Computed values

KHg2F5 [Immm, #71] was studied in DFT (r2SCAN), where its elastic Debye temperature θ_D equals 214.2 K.